Relaxed structures from a DFT study of a Si vacancy near the interface of SiO2 on Si(111)

They can include metastable forms and reference structures, such as a clean host or a free molecule. Learned potentials proposed many of the starting structures, and made any amorphous part.

A periodic cell (H6O85Si181, charge -3, net moment 1 μB), relaxed in r2SCAN:
272
Lattice="11.5491 0 0 0 13.3358 0 -0.2515 0.7446 30.4363" pbc="T T T"
Si 9.527 3.624 0.574
Si 7.588 0.207 0.669
Si 11.417 0.284 0.714
Si 5.573 10.322 0.729
Si 9.562 10.256 0.706
Si 3.764 0.39 0.798
Si 1.941 3.455 0.759
Si 5.656 3.601 0.845
Si 0.012 6.896 0.753
Si 3.741 6.936 0.768
Si 1.832 10.263 0.773
Si 7.602 6.85 0.87
Si 7.633 2.466 1.423
Si 7.567 9.16 1.385
Si 11.443 2.51 1.464
Si 1.879 5.719 1.516
Si 9.594 5.801 1.511
Si 11.464 9.126 1.528
Si 1.83 12.521 1.451
Si 5.655 12.519 1.523
Si 9.52 12.476 1.502
Si 5.647 5.817 1.616
Si 3.73 9.14 1.593
Si 3.801 2.498 1.773
Si 7.637 2.481 3.824
Si 7.602 9.145 3.798
Si 1.829 12.497 3.831
Si 11.452 2.502 3.856
Si 1.848 5.771 3.893
Si 9.572 5.799 3.876
Si 3.752 9.129 3.95
Si 11.45 9.126 3.886
Si 5.677 12.494 3.88
Si 9.529 12.493 3.866
Si 5.679 5.817 3.957
Si 3.776 2.486 4.064
Si 7.609 11.357 4.622
Si 11.459 11.367 4.625
Si 1.81 1.361 4.679
Si 5.733 1.365 4.69
Si 9.543 1.385 4.67
Si 7.639 4.699 4.664
Si 11.467 4.697 4.711
Si 1.808 7.996 4.694
Si 5.714 8.042 4.708
Si 9.517 8.023 4.663
Si 3.747 11.379 4.651
Si 3.765 4.716 4.754
Si 1.819 1.359 7.038
Si 5.721 1.362 7.036
Si 7.654 4.713 7.042
Si 3.757 11.368 7.008
Si 7.627 11.355 6.984
Si 11.457 11.363 6.984
Si 9.547 1.417 7.054
Si 3.77 4.707 7.082
Si 11.453 4.707 7.078
Si 1.786 7.984 7.07
Si 5.744 8.021 7.082
Si 9.531 8.003 7.054
Si 7.64 0.234 7.783
Si 11.444 0.236 7.803
Si 3.769 0.259 7.799
Si 1.834 3.587 7.823
Si 5.721 3.594 7.796
Si 3.768 6.941 7.8
Si 1.824 10.238 7.765
Si 9.544 10.243 7.795
Si 5.694 10.266 7.786
Si 9.543 3.631 7.94
Si 7.658 6.893 7.969
Si 11.41 6.89 7.973
Si 5.743 3.598 10.139
Si 3.768 6.92 10.132
Si 1.829 10.24 10.114
Si 5.704 10.263 10.136
Si 7.629 13.562 10.128
Si 3.774 0.272 10.165
Si 1.831 3.596 10.17
Si 9.555 10.242 10.162
Si 11.452 13.576 10.155
Si 9.54 3.751 10.348
Si 7.758 6.838 10.403
Si 11.329 6.845 10.413
Si 7.666 2.442 10.883
Si 3.796 2.524 10.895
Si 11.432 2.468 10.898
Si 1.848 5.835 10.931
Si 5.686 5.824 10.917
Si 3.764 9.149 10.873
Si 7.616 9.142 10.927
Si 1.84 12.454 10.888
Si 5.701 12.476 10.929
Si -0.07 9.128 10.96
Si 9.529 12.461 10.962
Si 9.52 5.789 11.991
Si -0.051 2.507 13.232
Si 7.649 2.48 13.219
Si 3.818 2.551 13.244
Si 3.77 9.14 13.213
Si 1.84 12.445 13.233
Si 1.867 5.793 13.278
Si 5.701 5.772 13.261
Si 11.433 9.146 13.322
Si 7.673 9.186 13.276
Si 5.706 12.494 13.292
Si 9.509 12.5 13.338
Si 7.807 4.782 13.636
Si 1.895 1.367 13.842
Si 11.341 4.798 13.756
Si 9.523 7.852 13.854
Si 5.719 8.04 13.907
Si 5.72 1.407 14.005
Si 1.858 8.03 14.026
Si 3.777 11.347 14.007
Si 9.577 1.411 14.082
Si -0.114 11.377 14.065
Si 3.771 4.742 14.177
Si 7.588 11.365 14.174
Si 7.754 4.723 16.023
Si 1.941 1.349 16.124
Si -0.041 4.744 16.16
Si 5.704 8.053 16.225
Si 5.736 1.431 16.341
Si 9.497 7.941 16.308
Si 1.896 8.049 16.385
Si 3.758 11.358 16.355
Si 11.379 11.371 16.422
Si 9.611 1.437 16.478
Si 3.78 4.737 16.607
Si 7.562 11.348 16.591
Si 5.862 3.692 17.031
Si 7.497 6.813 17.046
Si 3.821 13.6 17.028
Si 1.777 3.487 17.077
Si 9.627 3.733 17.131
Si -0.056 6.928 17.07
Si 1.782 10.292 17.078
Si 0.064 13.635 17.052
Si 9.49 10.125 17.229
Si 7.625 13.662 17.159
Si 3.871 7.055 17.276
Si 5.575 10.161 17.251
H 3.789 13.601 18.51
O 6.255 3.921 18.645
O 7.005 6.498 18.635
O 0.522 0.475 18.654
O 1.442 3.048 18.677
O 1.69 10.354 18.726
O 7.435 0.544 18.801
O 9.748 3.974 18.789
O 4.178 7.431 18.897
O 5.277 9.854 18.884
O 9.515 9.86 18.894
Si 0.182 6.843 19.397
Si 1.18 1.682 19.504
Si 6.632 5.206 19.559
H 1.247 5.877 19.767
Si 4.567 8.721 19.825
O 10.305 6.294 20.038
Si 9.557 4.846 20.145
O 0.626 8.296 20.054
Si 1.647 9.563 20.118
O 8.026 11.665 20.051
Si 8.039 13.272 20.145
O 2.549 1.18 20.222
Si 8.927 10.35 20.31
O 7.968 4.941 20.435
O 9.534 13.819 20.38
O 3.169 9.177 20.509
O 5.376 5.383 20.605
O 0.152 1.923 20.733
O 5.551 8.49 21.129
O 8.01 9.253 21.068
O 1.167 10.629 21.239
O 10.104 10.701 21.347
Si 10.667 0.903 21.438
O 7.183 13.727 21.413
O 4.765 1.389 21.543
O 10.153 4.141 21.465
Si 3.165 1.495 21.667
O -0.133 12.893 21.927
Si 6.721 9.171 22.038
Si -0.094 11.278 21.984
O 2.737 2.989 22.14
Si 5.228 5.511 22.21
Si 6.026 0.861 22.389
O 1.427 6.772 22.556
O 6.311 10.64 22.599
O 10.077 1.792 22.673
O 6.656 6.105 22.663
O 3.97 6.428 22.719
Si 10.454 3.376 22.836
O 2.625 13.798 22.811
H 0.607 7.13 22.9
O 5.156 4.1 23.006
O 0.442 3.523 23.242
O 5.555 12.986 23.326
O 6.615 1.996 23.364
Si 2.003 3.412 23.525
O 7.09 8.42 23.454
O -0.012 10.83 23.53
Si 2.593 6.336 23.594
Si 6.032 11.565 23.89
Si 7.011 6.902 24.005
Si 5.996 3.276 24.109
O 9.684 4.052 24.077
O 2.514 4.809 24.1
Si 2.253 0.705 24.378
O 2.319 2.293 24.649
O 8.407 6.341 24.636
O 0.737 13.59 24.656
O 7.22 4.057 24.79
O 4.81 11.034 24.801
Si 0.702 10.576 24.944
O 2.285 10.873 24.936
O 7.32 11.745 24.873
H 9.844 13.093 24.878
Si 8.639 4.77 25.049
O 2.382 7.165 24.987
O 5.782 6.623 25.052
O 5.002 2.866 25.319
O 0.571 9.016 25.291
O 3.294 13.24 25.324
Si 3.533 11.655 25.576
Si 11.098 13.062 25.627
O -0.005 11.543 26.031
Si 1.472 7.936 26.086
Si 7.532 11.984 26.468
O 9.095 4.653 26.596
Si 5.72 6.26 26.64
O 7.537 13.554 26.837
Si 5.059 3.24 26.897
O 8.931 11.297 26.912
O 10.952 13.966 26.944
O 5.775 4.692 27.011
O 0.346 7.133 26.959
O 7.035 6.999 27.17
O 2.473 8.589 27.181
O 3.747 11.448 27.169
O 4.353 6.791 27.287
O 6.347 11.294 27.292
O 3.604 3.299 27.57
O 5.886 2.101 27.675
O 8.445 2.443 27.801
O 10.912 3.147 27.792
O 10.623 9.372 27.799
O 1.547 1.768 27.938
Si 9.405 3.724 27.896
Si 7.285 1.358 27.962
Si 3.759 8.086 28.035
O 4.897 9.226 27.985
Si 4.998 10.836 28.018
Si -0.052 1.657 28.058
O 9.467 7.048 28.083
Si 10.908 7.784 28.086
Si 9.298 10.266 28.108
O 8.055 9.226 28.225
Si 7.965 7.615 28.306
Si 2.677 2.633 28.711
O 9.214 4.449 29.332
O 7.287 0.748 29.449
O 11.047 1.083 29.493
O 0.006 7.607 29.543
O 3.381 7.721 29.545
O 9.444 11.089 29.481
O 5.017 11.317 29.544
O 3.511 1.578 29.622
O 1.978 3.819 29.585
O 7.275 7.222 29.69
H 1.611 10.938 29.715
H 5.242 4.368 29.796

A periodic cell (H6O85Si181, charge -3, net moment 1 μB), relaxed in r2SCAN:
272
Lattice="11.5491 0 0 0 13.3358 0 -0.2515 0.7446 30.4363" pbc="T T T"
Si 9.531 3.642 0.565
Si 7.609 0.217 0.664
Si 11.426 0.304 0.708
Si 1.944 3.474 0.749
Si 1.835 10.303 0.727
Si 9.571 10.281 0.685
Si 5.593 10.358 0.697
Si 3.77 0.412 0.8
Si 5.659 3.622 0.829
Si 0.022 6.926 0.753
Si 3.743 6.954 0.756
Si 7.603 6.88 0.861
Si 7.636 2.481 1.398
Si 11.447 2.529 1.449
Si 7.576 9.193 1.363
Si 1.838 12.547 1.447
Si 1.887 5.738 1.502
Si 9.599 5.827 1.485
Si 3.739 9.179 1.521
Si 11.479 9.163 1.502
Si 5.667 12.546 1.513
Si 9.536 12.493 1.501
Si 5.65 5.838 1.597
Si 3.807 2.524 1.766
Si 7.641 2.497 3.793
Si 11.465 2.52 3.831
Si 9.58 5.829 3.845
Si 7.611 9.19 3.767
Si 1.842 12.528 3.822
Si 1.866 5.8 3.867
Si 5.681 5.848 3.93
Si 3.767 9.181 3.867
Si 11.471 9.172 3.855
Si 5.69 12.527 3.868
Si 9.546 12.517 3.86
Si 3.786 2.516 4.058
Si 9.553 1.409 4.64
Si 7.642 4.717 4.604
Si 1.849 8.042 4.616
Si 5.706 8.087 4.633
Si 9.532 8.068 4.598
Si 3.761 11.412 4.629
Si 7.622 11.394 4.617
Si 11.477 11.402 4.624
Si 1.822 1.388 4.67
Si 5.742 1.393 4.681
Si 3.777 4.746 4.741
Si 11.484 4.718 4.656
Si 1.835 1.388 7.031
Si 5.732 1.391 7.029
Si 9.555 1.432 7.018
Si 7.645 4.731 6.966
Si 11.485 4.731 7.006
Si 1.856 8.057 6.972
Si 5.713 8.083 6.989
Si 9.547 8.065 6.97
Si 3.775 11.407 6.987
Si 7.638 11.396 6.983
Si 11.475 11.406 6.985
Si 3.782 4.743 7.069
Si 3.784 0.286 7.796
Si 7.651 0.277 7.796
Si 11.456 0.284 7.812
Si 1.85 3.616 7.806
Si 5.731 3.623 7.781
Si 9.556 3.664 7.832
Si 7.624 6.947 7.76
Si 3.785 6.975 7.792
Si 11.482 6.956 7.759
Si 1.849 10.282 7.75
Si 5.706 10.302 7.772
Si 9.56 10.283 7.779
Si 5.748 3.627 10.13
Si -0.067 6.963 10.113
Si 3.792 6.956 10.143
Si 7.646 6.954 10.116
Si 1.848 10.277 10.102
Si 5.721 10.297 10.127
Si 9.572 10.26 10.147
Si 3.792 0.287 10.168
Si 7.658 0.289 10.154
Si 11.452 0.293 10.176
Si 1.857 3.624 10.157
Si 9.565 3.753 10.21
Si 3.812 2.534 10.9
Si 7.681 2.527 10.924
Si 11.449 2.546 10.93
Si 1.86 5.85 10.93
Si 5.714 5.837 10.934
Si -0.043 9.155 10.949
Si 3.783 9.19 10.889
Si 7.627 9.163 10.915
Si 1.845 12.488 10.898
Si 5.731 12.505 10.942
Si 9.541 12.479 10.97
Si 9.567 6.008 11.095
Si 3.824 2.489 13.249
Si 7.817 8.832 13.243
Si 3.793 9.184 13.234
Si 1.783 12.423 13.244
Si 7.716 2.623 13.273
Si 11.419 2.657 13.275
Si 1.879 5.818 13.301
Si 5.692 5.78 13.306
Si 11.336 8.868 13.295
Si 5.798 12.429 13.308
Si 9.527 12.45 13.344
Si 9.534 6.786 13.493
Si 1.826 1.4 13.835
Si 7.816 4.954 13.933
Si 5.72 8.039 13.934
Si 5.8 1.406 14.001
Si 11.348 4.982 14.033
Si 1.887 8.056 14.022
Si 11.401 11.195 14.029
Si 3.788 11.396 14.018
Si 9.579 1.405 14.106
Si 7.685 11.142 14.139
Si 3.768 4.685 14.177
Si 1.923 1.324 16.116
Si 7.701 4.695 16.247
Si 5.74 1.393 16.34
Si 5.727 7.999 16.262
Si -0.008 4.733 16.367
Si 9.449 7.814 16.35
Si 1.874 8.01 16.391
Si 3.748 11.325 16.368
Si 11.354 11.291 16.392
Si 9.612 1.403 16.502
Si 3.782 4.702 16.626
Si 7.583 11.253 16.562
Si 0.059 13.57 17.035
Si 3.813 13.572 17.004
Si 1.805 3.435 17.134
Si 5.83 3.623 17.138
Si 1.768 10.248 17.08
Si 7.626 13.585 17.121
Si 9.621 3.69 17.224
Si 7.494 6.798 17.235
Si -0.071 6.94 17.186
Si 9.491 10.017 17.247
Si 3.857 7.034 17.284
Si 5.57 10.118 17.251
H 3.772 13.637 18.485
O 0.527 13.741 18.636
O 1.505 2.967 18.724
O 1.657 10.3 18.726
O 6.156 3.83 18.767
O 6.852 6.459 18.772
O 7.415 13.779 18.762
O 9.739 3.897 18.884
O 4.119 7.42 18.91
O 5.26 9.828 18.887
O 9.554 9.872 18.926
Si 1.173 1.598 19.517
Si 0.16 6.83 19.498
Si 6.552 5.13 19.656
Si 4.541 8.704 19.833
H 1.19 5.848 19.923
O 10.249 6.276 20.071
Si 1.626 9.553 20.143
O 7.979 11.609 20.097
Si 8.018 13.217 20.124
Si 9.522 4.821 20.203
O 0.6 8.288 20.151
O 2.513 1.065 20.262
Si 8.921 10.316 20.333
O 9.527 13.74 20.332
O 7.926 4.874 20.483
O 3.154 9.182 20.528
O 0.111 1.876 20.708
O 5.291 5.289 20.693
O 5.53 8.466 21.134
O 8.008 9.193 21.059
O 1.148 10.651 21.234
Si 10.618 0.866 21.415
O 10.074 10.677 21.397
O 7.182 13.754 21.374
O 4.755 1.387 21.531
O 10.15 4.157 21.53
Si 3.154 1.454 21.675
Si 6.717 9.133 22.028
Si -0.116 11.268 22
O -0.17 12.883 21.955
O 2.706 2.954 22.119
Si 5.169 5.468 22.288
Si 6.025 0.859 22.361
O 9.976 1.755 22.622
O 1.385 6.863 22.606
O 6.329 10.609 22.593
O 6.617 6.054 22.686
O 3.929 6.415 22.77
O 2.65 13.768 22.842
Si 10.416 3.312 22.857
H 0.622 7.321 22.961
O 5.081 4.081 23.125
O 6.604 1.991 23.349
O 0.406 3.338 23.268
O 5.566 12.967 23.283
O 7.091 8.381 23.443
Si 1.976 3.367 23.511
O -0.007 10.82 23.544
Si 2.537 6.341 23.615
Si 6.047 11.555 23.864
Si 7.009 6.871 24.004
O 9.685 3.983 24.124
O 2.387 4.804 24.056
Si 5.989 3.235 24.153
Si 2.288 0.702 24.404
O 8.412 6.306 24.618
O 2.385 2.292 24.652
O 0.767 13.608 24.687
O 7.217 4.031 24.808
O 4.829 11.03 24.785
O 7.334 11.76 24.845
O 2.301 10.876 24.924
H 9.874 13.088 24.868
O 2.382 7.13 25.035
Si 0.719 10.576 24.95
Si 8.637 4.743 25.057
O 5.789 6.613 25.064
O 0.593 9.014 25.298
O 3.325 13.234 25.349
O 5.052 2.777 25.387
Si 3.555 11.645 25.569
Si 11.118 13.063 25.633
O 0.021 11.547 26.041
Si 1.48 7.935 26.109
Si 7.535 11.992 26.441
O 9.088 4.662 26.609
Si 5.732 6.254 26.648
O 7.504 13.559 26.827
Si 5.08 3.225 26.942
O 8.941 11.321 26.893
O 10.947 13.967 26.949
O 5.783 4.686 27.02
O 0.348 7.142 26.979
O 7.053 6.993 27.169
O 2.489 8.599 27.188
O 6.359 11.266 27.247
O 3.76 11.421 27.16
O 4.371 6.794 27.295
O 3.612 3.306 27.582
O 5.901 2.119 27.773
O 8.465 2.429 27.787
O 10.92 3.156 27.791
O 10.626 9.39 27.788
O 1.55 1.774 27.93
Si 9.409 3.722 27.894
Si 7.301 1.351 27.974
Si 3.771 8.086 28.041
O 4.912 9.225 28.027
Si 5.021 10.835 28.005
Si -0.049 1.663 28.053
O 9.474 7.064 28.109
Si 10.911 7.806 28.095
Si 9.301 10.287 28.089
O 8.06 9.244 28.203
Si 7.969 7.633 28.302
Si 2.673 2.64 28.71
O 9.209 4.448 29.327
O 7.346 0.72 29.452
O 11.054 1.092 29.49
O 0.022 7.648 29.547
O 3.371 7.701 29.538
O 9.445 11.112 29.461
O 5.067 11.37 29.512
O 3.504 1.587 29.624
O 1.973 3.829 29.578
O 7.262 7.258 29.682
H 1.592 11.009 29.668
H 5.237 4.39 29.782

A periodic cell (H6O85Si181, charge -3, net moment 1 μB), relaxed in r2SCAN:
272
Lattice="11.5491 0 0 0 13.3358 0 -0.2515 0.7446 30.4363" pbc="T T T"
Si 9.503 3.614 0.58
Si 7.563 0.189 0.662
Si 11.396 0.272 0.71
Si -0.004 6.887 0.737
Si 3.718 6.926 0.741
Si 9.545 10.243 0.691
Si 1.806 10.263 0.744
Si 5.564 10.317 0.727
Si 3.739 0.378 0.797
Si 1.917 3.443 0.752
Si 5.628 3.586 0.829
Si 7.582 6.841 0.849
Si 7.605 2.449 1.404
Si 7.549 9.15 1.371
Si 11.421 2.497 1.453
Si 1.863 5.708 1.494
Si 9.575 5.796 1.493
Si 3.704 9.136 1.55
Si 11.447 9.118 1.508
Si 1.807 12.51 1.451
Si 5.63 12.511 1.527
Si 9.497 12.458 1.485
Si 5.623 5.807 1.583
Si 3.776 2.487 1.769
Si 7.605 2.457 3.799
Si 11.432 2.482 3.835
Si 7.568 9.138 3.779
Si 1.804 12.482 3.829
Si 9.502 12.464 3.844
Si 1.834 5.763 3.862
Si 5.645 5.808 3.92
Si 9.547 5.791 3.852
Si 3.717 9.126 3.902
Si 11.425 9.12 3.863
Si 5.646 12.482 3.883
Si 3.75 2.473 4.06
Si 9.518 1.352 4.617
Si 7.604 4.682 4.605
Si 9.488 8.021 4.622
Si 7.58 11.344 4.617
Si 11.434 11.353 4.619
Si 1.786 1.345 4.671
Si 5.705 1.351 4.687
Si 3.743 4.706 4.738
Si 11.455 4.685 4.656
Si 1.788 7.989 4.654
Si 5.665 8.036 4.657
Si 3.718 11.361 4.651
Si 1.796 1.341 7.029
Si 5.691 1.349 7.034
Si 9.518 1.353 6.983
Si 7.603 4.689 6.97
Si 11.449 4.688 7.007
Si 1.77 7.985 7.024
Si 5.662 8.023 7.021
Si 9.488 8.008 7.001
Si 3.724 11.35 7.015
Si 7.589 11.342 6.983
Si 11.428 11.349 6.983
Si 3.746 4.699 7.067
Si 3.743 0.239 7.797
Si 7.609 0.223 7.786
Si 11.42 0.225 7.8
Si 1.814 3.571 7.803
Si 5.693 3.581 7.788
Si 9.524 3.578 7.756
Si 3.721 6.924 7.811
Si 7.575 6.895 7.819
Si 1.788 10.219 7.772
Si 5.664 10.248 7.793
Si 9.51 10.233 7.787
Si 11.384 6.885 7.857
Si 5.723 3.599 10.135
Si 9.521 3.587 10.1
Si 1.779 10.203 10.13
Si 7.609 13.567 10.139
Si 1.824 3.575 10.152
Si 3.719 6.899 10.159
Si 7.564 6.863 10.196
Si 5.678 10.238 10.155
Si 9.513 10.23 10.158
Si 3.754 13.58 10.165
Si 11.426 13.566 10.162
Si 11.324 6.838 10.259
Si 3.789 2.503 10.892
Si 7.644 2.453 10.909
Si 11.432 2.47 10.908
Si 1.781 5.798 10.945
Si 3.727 9.135 10.895
Si 7.599 9.111 10.949
Si 1.81 12.43 10.895
Si 5.692 12.464 10.939
Si 5.617 5.794 11.004
Si 11.406 9.084 10.978
Si 9.502 12.451 10.973
Si 9.38 5.691 11.157
Si 3.861 2.57 13.238
Si 7.869 2.801 13.222
Si 3.743 9.181 13.236
Si 1.815 12.422 13.244
Si -0.039 2.474 13.259
Si 1.759 5.792 13.302
Si 7.6 9.114 13.318
Si 9.496 12.483 13.35
Si 5.753 12.583 13.3
Si 5.815 5.707 13.354
Si 11.337 9.026 13.353
Si 8.986 5.269 13.673
Si 1.936 1.362 13.827
Si 5.892 1.581 13.938
Si 5.629 7.983 13.909
Si 1.83 8.038 14.036
Si 3.798 11.411 14.019
Si 9.585 1.401 14.083
Si 11.334 4.684 14.064
Si 3.748 4.791 14.121
Si 9.386 7.774 14.14
Si 11.397 11.31 14.061
Si 7.585 11.339 14.173
Si 7.941 4.852 15.985
Si 1.98 1.385 16.112
Si 5.727 8.075 16.229
Si 5.817 1.506 16.273
Si 0.067 4.718 16.395
Si 1.919 8.074 16.394
Si 3.788 11.411 16.374
Si 11.409 11.403 16.418
Si 9.651 1.475 16.483
Si 9.509 7.999 16.516
Si 3.856 4.774 16.558
Si 7.58 11.372 16.598
Si 5.985 3.777 16.923
Si 0.103 13.671 17.039
Si 3.892 13.677 16.986
Si 7.516 6.859 17.131
Si 1.81 10.321 17.086
Si 7.662 13.698 17.143
Si 1.919 3.486 17.155
Si 9.666 3.757 17.239
Si -0.006 6.959 17.151
Si 3.897 7.078 17.28
Si 5.593 10.181 17.256
Si 9.53 10.21 17.296
H 3.882 13.747 18.469
O 0.561 0.479 18.643
O 6.335 3.99 18.554
O 1.64 2.998 18.745
O 6.961 6.579 18.701
O 1.691 10.344 18.731
O 7.451 0.557 18.785
O 9.801 3.909 18.909
O 4.151 7.452 18.912
O 5.287 9.864 18.887
O 9.584 9.992 18.961
Si 1.239 1.645 19.532
Si 0.222 6.851 19.467
Si 6.643 5.228 19.553
H 1.275 5.875 19.843
Si 4.571 8.737 19.831
O 10.329 6.296 20.069
O 0.652 8.305 20.125
Si 1.659 9.584 20.141
O 7.987 11.699 20.112
Si 8.05 13.309 20.142
Si 9.574 4.854 20.204
O 2.544 1.053 20.295
O 7.977 4.968 20.433
Si 8.928 10.412 20.367
O 9.565 13.812 20.357
O 3.188 9.222 20.532
O 5.373 5.329 20.593
O 0.166 1.948 20.711
O 5.564 8.48 21.124
O 8.024 9.265 21.066
O 1.153 10.66 21.238
Si 10.684 0.924 21.419
O 10.074 10.766 21.437
O 7.22 13.827 21.402
O 4.775 1.395 21.564
O 10.136 4.198 21.563
Si 3.174 1.446 21.712
O -0.096 12.934 21.929
Si 6.734 9.156 22.034
Si -0.085 11.32 22.008
O 2.716 2.941 22.155
Si 5.221 5.484 22.197
Si 6.048 0.876 22.394
O 6.649 6.081 22.648
O 1.412 6.741 22.555
O 6.314 10.614 22.609
O 10.073 1.794 22.655
O 3.964 6.409 22.696
Si 10.45 3.365 22.886
H 0.61 7.132 22.904
O 2.672 13.761 22.879
O 5.144 4.081 23.007
O 0.439 3.499 23.285
O 5.591 12.971 23.295
O 6.613 1.989 23.407
O 7.111 8.391 23.44
Si 2.005 3.391 23.544
Si 2.592 6.319 23.582
O 0.018 10.876 23.551
Si 6.047 11.557 23.886
Si 7.017 6.875 23.989
Si 5.98 3.274 24.125
O 2.524 4.795 24.095
O 9.684 3.984 24.157
Si 2.273 0.7 24.431
O 8.415 6.314 24.621
O 2.332 2.29 24.681
O 0.754 13.59 24.693
O 7.199 4.064 24.802
O 4.823 11.049 24.807
O 7.335 11.736 24.866
H 9.861 13.069 24.867
O 5.786 6.602 25.036
O 2.385 7.159 24.969
Si 0.721 10.588 24.961
O 2.303 10.882 24.955
Si 8.626 4.752 25.072
O 4.982 2.873 25.331
O 0.583 9.021 25.275
O 3.313 13.247 25.387
Si 3.552 11.658 25.599
Si 11.1 13.053 25.64
Si 1.48 7.935 26.068
O 0.01 11.541 26.059
Si 7.537 11.975 26.461
O 9.054 4.653 26.627
Si 5.72 6.253 26.627
O 7.519 13.545 26.832
Si 5.047 3.24 26.909
O 0.353 7.134 26.943
O 8.941 11.299 26.903
O 10.921 13.967 26.946
O 5.768 4.69 27.024
O 7.036 7 27.148
O 2.483 8.595 27.157
O 3.761 11.427 27.187
O 4.352 6.792 27.263
O 6.36 11.266 27.281
O 3.593 3.297 27.581
O 5.876 2.098 27.678
O 8.437 2.422 27.822
O 10.893 3.147 27.802
O 10.627 9.368 27.785
O 1.528 1.764 27.925
Si 9.382 3.714 27.912
Si 7.268 1.343 27.963
Si 3.757 8.08 28.021
O 4.905 9.211 28.01
Si 5.017 10.82 28.024
Si -0.071 1.654 28.056
O 9.469 7.043 28.064
Si 10.91 7.779 28.069
Si 9.302 10.261 28.094
O 8.059 9.22 28.207
Si 7.967 7.609 28.286
Si 2.656 2.622 28.708
O 9.189 4.444 29.342
O 7.257 14.054 29.445
O 11.038 1.072 29.491
O 0 7.601 29.529
O 3.353 7.697 29.519
O 9.439 11.08 29.469
O 5.043 11.325 29.54
O 3.483 1.562 29.62
O 1.953 3.806 29.58
O 7.27 7.218 29.668
H 1.569 10.958 29.685
H 5.207 4.344 29.781
